{"formula": "fluorinated α-Al2O3(0001) (15.3 bridging F/nm²)", "case": "surface Al atom (bonded to 2 F and 3 O, and to O of the adsorbate; 0.8 Å below the adsorbate-free surface's top heavy atom; one of 2 alike) beside reacted atomic O (turned into FO (with F from the slab, on Al)), adsorbed at an areal density of 0.73/nm²", "xc": "r2SCAN ΔSCF on r2SCAN+rVV10 geometries", "remark": "its lab check passed, but had no case like this; its calibration, in a metal, may not carry over; other products may be lower", "Al 2p3/2 core-level binding energy (CLBE, from the surface's pre-adsorption vacuum level, aligned to one measured peak) [eV]": 81.55}